Simulation summary

excess Mo atom in non-crystalline CaMgSi₂O₆, charge state 0, ground-state site in each structural model, averaged over models
functional: PBEsol on r2SCAN geometries
remark: not checked against measurements; a learned potential made the glass
formation energy in the Mo-rich limit (bulk Mo reference): 4.04 eV
solution energy relative to a free Mo atom: -3.08 eV

amorphous phase of Sc₂O₃, one He atom, lowest-energy interstitial site of one cell, centre 2.19 Å from the nearest pristine host atom, shortest contact with the host He···O 2.31 Å
functional: PBE0-D3(BJ) on r2SCAN+rVV10 geometries
remark: not checked against measurements; a learned potential made the glass
incorporation energy relative to the isolated gas species (negative if bound): 0.61 eV

Au (Fm-3m), C trapped at a vacancy, C next to 5 Au, including the vacancy's formation, C taken from CH4 with release of H2
functional: RPBE on rescaled r2SCAN geometries
remark: not checked against measurements
solution energy without ZPE correction: 5.62 eV
ZPE-corrected solution energy (ZPE from r2SCAN): 5.06 eV

an extra Be atom in organosilicate glass (SiCOH) with two methyl groups to three Si, charge 0, mean over cells' lowest sites
functional: HSE06 on r2SCAN geometries
remark: not checked against measurements; the glass is a bond-switching model
solution energy relative to a free Be atom: -2.68 eV

ScAl (Pm3̄m, no. 221), Nb dopant on an Al site
functional: r²SCAN
remark: not checked against measurements
solution energy of Nb relative to bulk Nb and bulk Al: 0.26 eV

CoSi2 (Fm-3m), Nb on Si's site
functional: PBEsol on r2SCAN geometries
remark: not checked against measurements
solution energy of Nb relative to bulk Nb and bulk Si: 0.75 eV

TaSi₂ (tantalum disilicide) (P6₂22, no. 180), Cd at an interstitial site
functional: RPBE on r2SCAN geometries
remark: not checked against measurements; it pushes an atom of Si off its site
Cd defect formation energy (reference: elemental bulk Cd): 6.10 eV

Ni₂Si (dinickel silicide) (Pnma, no. 62), Pd dopant on a Si site, element-rich limits at μi = μi(pure element) or where a vacancy formation energy reaches zero, other compounds neglected
functional: PBEsol on r2SCAN geometries
remark: not checked against measurements
solution energy of Pd under Ni-rich conditions, relative to bulk Pd: 0.17 eV
solution energy of Pd under Si-rich conditions, relative to bulk Pd: 2.04 eV

Ta₂N (tantalum heminitride) (P3̄1m, no. 162), Os dopant on a Ta site, element-rich limits at μi = μi(pure element) or where a vacancy formation energy reaches zero, other compounds neglected
functional: r²SCAN
remark: not checked against measurements
solution energy of Os under Ta-rich conditions, relative to bulk Os: 2.92 eV
solution energy of Os under N-rich conditions, relative to bulk Os: 1.38 eV

amorphous phase of Ta₂O₅, one Ne atom, lowest-energy interstitial site of one cell, centre 2.82 Å from the nearest pristine host atom, shortest contact with the host Ne···O 2.83 Å
functional: PBE0-D3(BJ) on r2SCAN+rVV10 geometries
remark: not checked against measurements; a learned potential made the glass
incorporation energy relative to the isolated gas species (negative if bound): -0.04 eV

excess Rh atom in non-crystalline La₂Si₂O₇, charge state 0, ground-state site in each structural model, averaged over models
functional: DD-PBE0 on r2SCAN geometries
remark: not checked against measurements; a learned potential made the glass
solution energy relative to a free Rh atom: -2.15 eV

IrAl (Pm3̄m, no. 221), W dopant on an Al site
functional: r²SCAN
remark: not checked against measurements; the ideal crystal is unstable in this method; may not be converged with the cell's size
solution energy of W relative to bulk W and bulk Al: 4.40 eV

Ti₂AlN (P6₃/mmc, no. 194), Ge dopant on a N site
functional: r²SCAN
remark: not checked against measurements
solution energy of Ge relative to bulk Ge and N₂: 6.48 eV

an extra Rh atom in borosilicate glass with four B to 15 Si, charge +2, Fermi level at mid-gap, mean over cells' lowest sites
functional: DD-PBE0 on r2SCAN geometries
remark: not checked against measurements; the glass is a bond-switching model
solution energy relative to a free Rh atom: 0.37 eV

RuTi (Pm3̄m, no. 221), Be dopant on a Ru site
functional: optB86b-vdW on r2SCAN geometries
remark: not checked against measurements
solution energy of Be relative to bulk Be and bulk Ru: 1.48 eV

Ti2N (P42/mnm), interstitial Cl, most stable site, Cl taken from HCl with release of H2
functional: RPBE on rescaled r2SCAN geometries
remark: not checked against measurements; the lowest interstitial has a host atom off its site, which may take a high barrier to reach; in the undisturbed crystal it would dissolve less, bind to vacancies more strongly and perhaps move faster
solution energy without ZPE correction: 3.03 eV
ZPE-corrected solution energy (ZPE from r2SCAN): 3.06 eV

normal-density amorphous SiO₂ generated by bond switching, one Xe atom, lowest-energy interstitial site of one cell, centre 2.8 Å from the nearest pristine host atom, shortest contact with the host Xe···O 3.04 Å
functional: r2SCAN on r2SCAN+rVV10 geometries
remark: not checked against measurements; the glass is a bond-switching model
incorporation energy relative to the isolated gas species (negative if bound): 0.41 eV

V₂N (divanadium nitride) (P3̄1m, no. 162), Mg dopant on a vanadium site, element-rich limits at μi = μi(pure element) or where a vacancy formation energy reaches zero, other compounds neglected
functional: PBEsol on r2SCAN geometries
remark: not checked against measurements
solution energy of Mg under V-rich conditions, relative to bulk Mg: 1.78 eV
solution energy of Mg under N-rich conditions, relative to bulk Mg: 0.09 eV

NiSi₂ (nickel disilicide) (Fm3̄m, no. 225), O at an interstitial site, ground-state configuration, O adjacent to 2 Si and 1 Ni, O₂ gas as the O reservoir
functional: PBEsol on rescaled r2SCAN geometries
remark: not checked against measurements
solution energy without ZPE correction: -0.99 eV
ZPE-corrected solution energy (ZPE from r2SCAN): -0.94 eV

RhAl (rhodium aluminide) (Pm3̄m, no. 221), Au dopant on a Rh site
functional: PBEsol on r2SCAN geometries
remark: not checked against measurements
solution energy of Au relative to bulk Au and bulk Rh: 2.27 eV

NbC (columbium carbide) (Fm3̄m, no. 225), Ag at an interstitial site
functional: PBEsol on r2SCAN geometries
remark: not checked against measurements; the ideal crystal is unstable in this method; it pushes an atom of C off its site
Ag defect formation energy (reference: elemental bulk Ag): 8.56 eV

interstitial Sc impurity in hydrogenated silicon nitride dielectric (amorphous SiN:H, [H] = 20 at.%), charge state 0, ground-state site in each structural model, averaged over models
functional: r2SCAN+rVV10 on r2SCAN geometries
remark: not checked against measurements; the glass is a bond-switching model; the guest binds to a flaw of the glass in some cells
formation energy in the Sc-rich limit (bulk Sc reference): -1.15 eV
solution energy relative to a free Sc atom: -5.35 eV

HfC (hafnium(IV) carbide) (Fm3̄m, no. 225), Al dopant on a C site, element-rich limits at μi = μi(pure element) or where a vacancy formation energy reaches zero, other compounds neglected
functional: r²SCAN
remark: not checked against measurements
solution energy of Al under Hf-rich conditions, relative to bulk Al: 3.89 eV
solution energy of Al under C-rich conditions, relative to bulk Al: 5.34 eV

an extra Hf atom in hydrogenated amorphous silicon nitride (SiN:H) with 20% H, charge +4, Fermi level at mid-gap, mean over cells' lowest sites
functional: r2SCAN+rVV10 on r2SCAN geometries
remark: not checked against measurements; the glass is a bond-switching model
formation energy in the Hf-rich limit (bulk Hf reference): 3.95 eV
solution energy relative to a free Hf atom: -2.74 eV